Computed values

Crystal	Space group	Functional	Result
Ta3GaC	Cmcm	r²SCAN	EFG tensor eigenvalue V_zz for Ga -3.56 ×10²¹ V/m²; (V_xx − V_yy)/V_zz at the Ga site 0.96; Ga quadrupolar coupling constant C_Q (absolute value) 14.7 MHz; maximum gallium nuclear quadrupole resonance (NQR) frequency 8.41 MHz; EFG tensor eigenvalue V_zz for C -0.74 ×10²¹ V/m²; (V_xx − V_yy)/V_zz at the C site 0.68
TiRu4Si3	Pmmm	r²SCAN	mean Bader charge on titanium atoms 1.46 e; mean Bader charge on ruthenium atoms -0.85 e; mean Bader charge on silicon atoms 0.64 e
ThCr2Si2-type PrCo2P2	-	r²SCAN	imaginary part of the interband dielectric function at 0.5 eV 40; imaginary part of the interband dielectric function at 0.75 eV 40; imaginary part of the interband dielectric function at 1 eV 27; imaginary part of the interband dielectric function at 1.25 eV 17; imaginary part of the interband dielectric function at 1.5 eV 14; imaginary part of the interband dielectric function at 2 eV 11
alpha-Ba2ZrF8	-	r²SCAN	mean Bader charge on barium atoms 1.76 e; mean Bader charge on zirconium atoms 2.86 e; mean Bader charge on fluorine atoms -0.80 e
C6H16Ag2Br4N2	P21/c	r2SCAN+rVV10	EFG tensor eigenvalue V_zz for Ag 3.60 ×10²¹ V/m²; (V_xx − V_yy)/V_zz at the Ag site 0.27; EFG tensor eigenvalue V_zz for N -1.63 ×10²¹ V/m²; (V_xx − V_yy)/V_zz at the N site 0.90; N quadrupolar coupling constant C_Q (absolute value) 0.806 MHz; maximum nitrogen nuclear quadrupole resonance (NQR) frequency 0.786 MHz
Mg2PdZn5	I4/mmm	r²SCAN	worst-axis ρ_0λ 10.5 ×10⁻¹⁶ Ω m²
CuCrHfSe4	Imma	r²SCAN	a-axis hole effective mass 0.33 m_0; hole eff. mass (c direction) 0.61 m_0; m*_h,b 0.90 m_0
ScPd2Cu3	C2/c	r²SCAN	mean atomic volume 14.1 Å^3/atom
Ni3InAs	Pmmn	r²SCAN	3d-projected local density of states at the Fermi level per eV per nickel atom 0.56; 5s-projected local density of states at the Fermi level per eV per indium atom 0.071; 5p-projected local density of states at the Fermi level per eV per indium atom 0.21; 4s-projected local density of states at the Fermi level per eV per arsenic atom 0.049; 4p-projected local density of states at the Fermi level per eV per arsenic atom 0.32
Ca2CoIr3Ga4	P-4m2	r²SCAN	intraband plasma frequency 2.95 eV; rms electron group velocity at E_F 3.52 ×10⁵ m/s; bulk resistivity × electron mean free path 21.6 ×10⁻¹⁶ Ω m²; lowest plasma frequency ω_p 1.99 eV; ω_p,max 3.32 eV; resistivity scaling figure of merit ρλ for the best axis 17.3 ×10⁻¹⁶ Ω m²
Li4Y3US8	R-3m	r²SCAN	magnitude of the U spin magnetic moment with spin-orbit coupling 2.31 μB; total spin magnetic moment with spin-orbit coupling 2.89 μB per formula unit
Ag5Ga2Sn2	P-1	r²SCAN	intraband plasma frequency 5.61 eV; rms electron group velocity at E_F 9.06 ×10⁵ m/s; bulk resistivity × electron mean free path 14.9 ×10⁻¹⁶ Ω m²; lowest plasma frequency ω_p 4.41 eV; ω_p,max 6.89 eV; resistivity scaling figure of merit ρλ for the best axis 10.2 ×10⁻¹⁶ Ω m²
NbRu2Cu	P4/mmm	r²SCAN	intraband plasma frequency 5.42 eV; rms electron group velocity at E_F 4.21 ×10⁵ m/s; bulk resistivity × electron mean free path 8.38 ×10⁻¹⁶ Ω m²; lowest plasma frequency ω_p 4.72 eV; ω_p,max 5.73 eV; resistivity scaling figure of merit ρλ for the best axis 7.29 ×10⁻¹⁶ Ω m²
LiY(BH4)4	P-42m	r2SCAN+rVV10	electron effective mass m* 3.00 m_0
LaB2O4Br	P-1	r2SCAN + SOC	SOC-induced valence-band spin splitting 0.00 meV; VB spin-splitting coefficient α 0.00 eV Å; conduction-band spin splitting 0.00 meV; CB spin-splitting coefficient α 0.00 eV Å
NiBi3	Im-3	r2SCAN+rVV10	colour parameter L* 83; CIELAB a* 0.00; CIELAB b* 4; CIELAB chroma 4